DFT results

When tetragonal ordered Hf₀.₅Zr₀.₅CoNiIn (P4̄m2) is calculated with DFT-HSE06, the atomic volume is 15.7 Å³/atom.